DFT results

Formula & Case & Method & Remark & Result \\
\hline
elementary step (CH₃)₃CNH₂(ad) → CH₃C(CH₂)(CH₃)NH₂(ad) + H(ad) on acac-modified Ru(0001) (ligand density 2.5 nm⁻²) & 1.59 nm² cell, acac: acetylacetonate & optB88-vdW//rev-vdW-DF2 & the same calculation in rev-vdW-DF2 missed its lab check on clean surfaces' barriers; any barrier to entering the layer is left out & transition-state energy relative to the gas-phase reactant -0.66 eV \\
reaction IrCp(CO)2* → IrCp(CO)* + CO* on Ir(211) precovered with 7.7 O per nm² & 1.82 nm² cell & optB88-vdW//rev-vdW-DF2 & the same calculation in rev-vdW-DF2 missed its lab check on clean surfaces' barriers & transition-state energy relative to the gas-phase reactant -1.94 eV; change in transition-state energy from the clean surface, with both energies relative to the gas 2.72 eV \\
reaction AlH3(N(CH3)3)* → AlH2(N(CH3)3)* + H* on Rh(111) precovered with 1.3 hfac per nm² & 1.57 nm² cell, hfac: hexafluoroacetylacetonate & rev-vdW-DF2 & this method missed its lab check on clean surfaces' barriers & transition-state energy relative to the gas-phase reactant -4.58 eV \\
the reaction (CH3)2NNH2* → N(CH3)2* + NH2* on Mo(110) precovered with 5.3 Br per nm² & 1.12 nm² cell & optB88-vdW//rev-vdW-DF2 & the same calculation in rev-vdW-DF2 missed its lab check on clean surfaces' barriers; the layer rearranges into a higher form than its reference, and a lower one may exist; any barrier to entering the layer is left out & transition-state energy relative to the gas-phase reactant -0.77 eV \\